Simulation summary

* BaSiTc [P4/nmm, tetragonal]: optB86b-vdW formation energy -0.28 eV per atom
* O₄PTl₃ [P6₃, hexagonal]: DFT (PBE) net magnetic moment 0.00 μB per atom
* H₆LuNaOs [F-43m, cubic]: r2SCAN meta-GGA formation energy -0.57 eV per atom
* CuF₆Ti [P4/mmm, tetragonal]: r²SCAN+U density 3.06 g/cm³, energy above competing phases 131 meV/atom, states at Fermi level 0.27 per eV per atom
* Al₃H₁₃Li₄ [I-43m, cubic]: r2SCAN meta-GGA density 0.85 g/cm³, energy above competing phases 63 meV/atom, cohesive energy 2.56 eV/atom
* ClF₂Gd [Cmcm, orthorhombic]: r2SCAN meta-GGA (remark: the magnetic order is undecided) largest atomic moment 6.89 μB, magnetisation 1.24 T, lead of parallel spins over the best other order 0.0 meV per magnetic atom
* AuCsO₂ [Im-3m, cubic]: r2SCAN meta-GGA density 7.31 g/cm³, energy above competing phases 263 meV/atom, cohesive energy 3.08 eV/atom
* BeF₄KLi [P6₃, hexagonal]: G0W0 from r²SCAN, before the exciton calculated band gap by G0W0, before the exciton 12.17 eV
* GaLiPt₂ [I4/mmm, tetragonal]: r2SCAN meta-GGA formation energy -0.79 eV per atom
* BaSc2OF6 [Cmmm]: r2SCAN meta-GGA volume 14.2 Å³ per atom
* CrLiTe₃V [Cmc2₁, orthorhombic]: r²SCAN+rVV10 formation energy -0.68 eV per atom
* AsOsP [Pmn2₁, orthorhombic]: r2SCAN meta-GGA volume 15.9 Å³ per atom
* B2 MnV, no spin: r2SCAN meta-GGA shear modulus 138 GPa, Young's modulus 353 GPa
* BOs₂W [Pnma, orthorhombic]: r2SCAN meta-GGA formation energy -0.10 eV per atom
* CFNa₃O₃ [R32, rhombohedral]: DD-r²SCANH calculated band gap 8.62 eV
* NSbSm₂ [P4/nmm, tetragonal]: DFT (PBEsol) PBEsol gap of the bands other than f, at the valence in the Hubbard-I limit 0.0 eV
* palmierite-type Ba₃Nb₂O₈ [R-3m, rhombohedral]: r2SCAN meta-GGA density 5.32 g/cm³, energy above competing phases 24 meV/atom, cohesive energy 6.37 eV/atom
* BrLuTe [P4/mmm, tetragonal]: r²SCAN+rVV10 density 6.56 g/cm³, energy above competing phases 142 meV/atom, cohesive energy 4.49 eV/atom
* CuGaP₂S₆ [P-31c, trigonal]: r²SCAN+rVV10 volume 19.3 Å³ per atom
* In₅NpRh [P4/mmm, tetragonal]: r2SCAN meta-GGA largest atomic moment 3.83 μB, magnetisation 0.00 T, size of the spin polarisation at Fermi level 0.0 %
* Al₂La₂NiY₄ [Immm, orthorhombic]: r2SCAN meta-GGA density 4.92 g/cm³, energy above competing phases 75 meV/atom, cohesive energy 4.27 eV/atom, states at Fermi level 0.96 per eV per atom
* Be₃Eu₂F₁₂Li₂ [P2₁3, cubic]: r2SCAN meta-GGA formation energy -3.55 eV per atom
* B₂Ga₂Li₂O₇ [C2, monoclinic]: HSE06 hybrid DFT net magnetic moment 0.00 μB per atom
* Eu(OH)Cl [P3m1]: DFT (PBE) largest atomic moment 6.69 μB, magnetisation 1.08 T, lead of parallel spins over the best other order 1 meV per magnetic atom